Neutral H at an interstitial site in Ge3Si3N8 [No. 159] (periodic cell with 28 atoms) was studied in DFT (r2SCAN) (remark: doubtful), where its net spin moment of the cell equals 0.278 μB and its largest spin moment on one atom equals 0.019 μB.

A neutral N vacancy defect (next to 4 Al and 2 Sc) in ScAl3N4 [No. 221] (periodic cell with 32 atoms) was studied in DFT (PBE) (remark: doubtful), where its net spin moment of the cell equals 0.462 μB and its largest spin moment on one atom equals 0.037 μB.

Within DFT (PBE), Br incorporated on the S sublattice in W2SSe3 [No. 156] (on 1 of 4 sublattice sites) (remark: doubtful) is found to have a net spin moment of the cell of 0.048 μB and a largest spin moment on one atom of 0.014 μB.

Within revPBE, neutral H at an interstitial site in AsFe2SbO6 [No. 160] (periodic cell with 30 atoms) (remark: doubtful) is found to have a net spin moment of the cell of 0.146 μB and a largest spin moment on one atom of 3.711 μB.

Sb incorporated on the Te sublattice (7-fold site) in Na6MnTe4 [No. 186] (12.5% Sb substitution) was studied in DFT-LDA, where its net spin moment of the cell equals 9 μB and its largest spin moment on one atom equals 3.911 μB.

Within optB86b-vdW, In incorporated on the Si sublattice in MgZnSiO4 [No. 74] (on 1 of 8 sublattice sites) (remark: doubtful) is found to have a net spin moment of the cell of 0.001 μB and a largest spin moment on one atom of 0.000 μB.

Fe incorporated on the Al sublattice in B2 IrAl [No. 221] (on 1 of 16 sublattice sites) was studied in DFT (PBEsol), where its net spin moment of the cell equals 4.074 μB and its largest spin moment on one atom equals 3.078 μB.

A neutral S vacancy defect (site 1 of 8) in HfSn3S8 [No. 8] (periodic cell with 24 atoms) was studied in optB86b-vdW (remark: doubtful), where its net spin moment of the cell equals 0.225 μB and its largest spin moment on one atom equals 0.043 μB.

Within optB88-vdW, V substituting for W in WMoO6 [P4cc] (1 in 4) (remark: doubtful: the moment doesn't fit the electron count, so bands are partly filled on this k-mesh) is found to have a net spin moment of the cell of 0.653 μB and a largest spin moment on one atom of 0.106 μB.

Within hybrid DFT (HSE06), a neutral Al vacancy defect (next to 1 As and 3 Bi) in GaAl3As3Bi [No. 160] (periodic cell with 32 atoms) (remark: doubtful) is found to have a net spin moment of the cell of 0.480 μB and a largest spin moment on one atom of 0.133 μB.

Within PBEsol+D3, Se incorporated on the I sublattice (2-fold site) in a sheet of TeI (on 1 of 16 sublattice sites) (remark: doubtful) is found to have a net spin moment of the cell of 0.493 μB and a largest spin moment on one atom of 0.096 μB.

Within DFT (PBEsol), Bi substituting for Ge (site 1 of 5) in Ge5SiN8 [Pm] (1 in 10) (remark: doubtful) is found to have a net spin moment of the cell of 0.333 μB and a largest spin moment on one atom of 0.064 μB.

N incorporated on the O sublattice (site 2 of 5) in Mg2Zn3O5 [No. 160] (on 1 of 15 sublattice sites) was studied in DFT (PBE) (remark: doubtful: the moment doesn't fit the electron count, so bands are partly filled on this k-mesh), where its net spin moment of the cell equals 0.851 μB and its largest spin moment on one atom equals 0.296 μB.

C incorporated on the N sublattice (next to 3 Al and 3 Y) in Y2ScAlN4 [No. 160] (on 1 of 16 sublattice sites) was studied in DFT (r2SCAN), where its net spin moment of the cell equals 1 μB and its largest spin moment on one atom equals 0.309 μB.

A neutral In vacancy defect in zinc-blende InN (periodic cell with 32 atoms) was studied in SCAN, where its net spin moment of the cell equals 3.074 μB and its largest spin moment on one atom equals 0.499 μB.

Cl incorporated on the O sublattice in TiSiN2O [No. 9] (25% Cl substitution) was studied in DFT (PBE), where its net spin moment of the cell equals 1 μB and its largest spin moment on one atom equals 0.402 μB.

Within PBEsol+U, Ni incorporated on the Cr sublattice in CrF3 [No. 167] (on 1 of 8 sublattice sites) is found to have a net spin moment of the cell of 22 μB and a largest spin moment on one atom of 2.894 μB.

A neutral As vacancy defect (site 5 of 6) in InGa2Al3As6 [No. 6] (periodic cell with 24 atoms) was studied in revPBE+D3(BJ) (remark: doubtful), where its net spin moment of the cell equals 0.177 μB and its largest spin moment on one atom equals 0.022 μB.

Sn incorporated on the Bi sublattice in a sheet of BiSbSTe2 (on 1 of 4 sublattice sites) was studied in hybrid DFT (HSE06) (remark: doubtful), where its net spin moment of the cell equals 0.500 μB and its largest spin moment on one atom equals 0.094 μB.

Within DFT (PBE), S incorporated on the Br sublattice in Rb3Cl2Br [No. 187] (on 1 of 4 sublattice sites) is found to have a net spin moment of the cell of 1 μB and a largest spin moment on one atom of 0.501 μB.

Within PBEsol+U, Ti incorporated on the Ta sublattice (site 1 of 3) in Ta3NbN4O4 [No. 8] (on 1 of 12 sublattice sites) is found to have a net spin moment of the cell of 0.992 μB and a largest spin moment on one atom of 0.184 μB.

Within DFT (PBEsol), a neutral Si vacancy (site 1 of 3) in Si6GeC5 [P31m] (36-atom cell) (remark: doubtful) is found to have a net spin moment of the cell of 0.463 μB and a largest spin moment on one atom of 0.031 μB.

Within revPBE, S incorporated on the Br sublattice in LiBr [No. 139] (+2% biaxial strain in the (001) plane, 1/16 doping) is found to have a net spin moment of the cell of 1 μB and a largest spin moment on one atom of 0.690 μB.

Mg incorporated on the In sublattice in ScInSi2O7 [No. 5] (on 1 of 4 sublattice sites) was studied in DFT (PBE), where its net spin moment of the cell equals 1 μB and its largest spin moment on one atom equals 0.109 μB.